HfOS in P63mc, No. 186; r²SCAN+rVV10; E_f: -2.72 eV per atom
La2Hf2Ta2N5 in R-3m, No. 166; DFT (r2SCAN); E_f: -1.50 eV per atom
Rb4Sn9 in I4mm; DFT (r2SCAN); E_f: -0.26 eV per atom
KNi4Se3 in P4/mmm, No. 123; r²SCAN+rVV10; E_f: -0.41 eV per atom
NbOBr2Cl in C2, No. 5; r²SCAN+rVV10; E_f: -1.71 eV per atom
K5NaS3 in P3m1; HSEsol; E_f: -1.14 eV per atom
MgHfSn in P63/mmc, No. 194; DFT (r2SCAN); E_f: -0.14 eV per atom
Lu3O3N in Cmcm, No. 63; r²SCAN+rVV10; E_f: -3.31 eV per atom
NiFe3O6 in Cm; r²SCAN+U; E_f: -1.43 eV per atom
Ba2Bi2O5 in P21/c, No. 14; DFT (r2SCAN); E_f: -2.09 eV per atom
CrO(SO4) in C2/c; r²SCAN+U; E_f: -1.69 eV per atom
LiSrGaAs2 in I-4m2, No. 119; DFT (r2SCAN); E_f: -0.91 eV per atom
CeMg8Al in C2/m, No. 12; DFT (PBE); E_f: -0.03 eV per atom
GdOCl in P4/nmm; r²SCAN+rVV10; E_f: -3.47 eV per atom [experiment: formation enthalpy = -983.7 kJ/mol (tetragonal, 298 K)]
Fe4Co8GaGe3 in Pm-3m; DFT (r2SCAN); E_f: -0.23 eV per atom
K2CaH4 in I4/mmm, No. 139; DFT (r2SCAN); E_f: -0.43 eV per atom